DFT results

Formula, Symmetry, Method, Occupation n_4d per Ag atom, Band center ε_4d − E_F of occupied Ag states [eV], Occupation n_5s per In atom, Band center ε_5s − E_F of occupied In states [eV], Occupation n_5p per In atom, Band center ε_5p − E_F of occupied In states [eV]
Mg8AgIn2, P4/mmm, r2SCAN, 9.9, -5.63, 1.7, -5.60, 3.6, -2.52